At the HSE06 level, Sr3CaAu2P2 (No. 8) shows an average distance d_avg from Sr to the 6 nearest atoms of 3.186 Å and an average distance d_avg from Ca to the 6 nearest atoms of 3.100 Å.